First-principles data

OH-terminated SiO₂(101) (α-cristobalite, single silanols, 4.9 OH nm⁻²), etch step (*NH)SiF(CH3)2 + HF(g) + NH3(g) → *NH2 + NH3(g) + SiF2(CH3)2(g) (HF breaking the last Si-N back bond, with NH3 as the proton's relay), cell area 1.63 nm² by HSE06-D3(BJ)//r2SCAN+rVV10 with a CCSD(T) cluster correction (remark: not checked against measurements; a proton is already shared or passed in the adsorbed state) => co-adsorption energy of both molecules before reaction (negative if bound) -1.40 eV